Simulation summary

Crystal  Symmetry  Theory  Remark  Bulk modulus divided by modulus of rigidity  Longitudinal sound velocity [km/s]  Sound velocity vT (shear mode) [km/s]  Average acoustic velocity [km/s]  Debye temperature [K]  Minimum phonon thermal conductivity [W m⁻¹ K⁻¹]
Hf4 N4 Sc1  I4/m, tetragonal  r2SCAN  metallic, and in good metals electrons carry most of the heat  1.59  5.91  3.46  3.83  487  1.3
C24H32CdN4O14S2  P-1  r²SCAN+rVV10  -  2.80  3.99  1.96  2.20  309  0.98
Nb2 Ni2 Sn1  Cmmm, orthorhombic  r2SCAN  metallic, and in good metals electrons carry most of the heat  2.45  5.41  2.78  3.12  373  0.98
Ba1 O1 P2 Ti2  P4/mmm, tetragonal  r2SCAN  metallic, and in good metals electrons carry most of the heat  1.98  5.58  3.07  3.42  381  0.91
Co1 N2 Zr4  Cmcm, orthorhombic  r2SCAN  metallic, and in good metals electrons carry most of the heat  1.59  6.77  3.96  4.39  530  1.3
Cu4 Mn1 Zn5  P4/mmm, tetragonal  r2SCAN  metallic, and in good metals electrons carry most of the heat  2.81  4.70  2.31  2.59  330  0.95
SrInSn4  Immm  r2SCAN  metallic, and in good metals electrons carry most of the heat  1.90  3.25  1.81  2.01  194  0.40
Cu1 Ge1 P1 S1  R3m, rhombohedral  r2SCAN  -  1.85  5.81  3.25  3.62  406  0.97
Cs1 H2 O2 P1  Pnma, orthorhombic  r2SCAN  -  3.45  2.34  1.07  1.20  136  0.36
ordered SrHf₀.₇₅Ti₀.₂₅O₃  P-1, triclinic  r2SCAN  -  1.81  6.47  3.65  4.06  511  1.4
Ca2 F2 O2  C2/m, monoclinic  r2SCAN  -  2.11  6.96  3.75  4.19  530  1.5
Ag1 F8 La2  C2/m, monoclinic  r2SCAN  -  1.81  3.57  2.01  2.24  262  0.65